Calculated properties

(110) V<sub>3</sub>W surface (space group Fm-3m), 4.3 Å thick film | r²SCAN | work function 4.73 eV
Pb3Te2Br2 (space group P-1) | r²SCAN | electron effective mass 0.24 m_0
ordered In<sub>2</sub>SSe<sub>1.5</sub>Te<sub>0.5</sub>, Te<sub>S</sub><sup>0</sup> (site 1 of 2) in a sheet, 20-atom supercell | PBEsol+D3 (remark: doubtful) | valence band maximum below the vacuum level 5.54 eV
(0001) Mn surface (space group P6<sub>3</sub>/mmc), 9.9 Å thick film | r²SCAN | surface energy σ 2.92 J m-2
LaRhSb<sub>2</sub>, (100) thin film, ~13 Å thick, indexed on the ordered crystal's axes, outermost La replaced by Ce | PBEsol | work function 3.87 eV
(110) Heusler YCu<sub>2</sub>In surface (space group Fm-3m), 6.9 Å thick film | r2SCAN+SOC (remark: doubtful: it includes the strain energy of another functional's geometry) | surface energy σ 1.31 J m-2
Mg3ZnAl (space group C2/m), (110) surface, 8.4 Å film | HISS | electronic DOS in a window of about ±0.2 eV centered on the Fermi energy 0.394 states/eV per atom
CsLiSnCl<sub>6</sub> (space group P312) | PBEsol | electron effective mass 1.06 m_0
(10-10) LaScNi<sub>2</sub>Ga<sub>2</sub> surface (space group P-3m1), 11.0 Å thick film | r2SCAN+rVV10 | work function 4.44 eV
Hf<sub>3</sub>TaSiC (space group Aem2) | MS-PBEl | electronic DOS in a window of about ±0.4 eV centered on the Fermi energy 0.415 states/eV per atom
LaRh2ZnSi (space group P4/nmm), neutral H interstitial, 30-atom cell | AM05 | electronic DOS in a window of about ±0.4 eV centered on the Fermi energy 0.448 states/eV per atom
(010) Ag<sub>5</sub>Cu surface (space group Amm2), 5.6 Å thick film | r²SCAN | calculated E<sub>gap</sub> 0.00 eV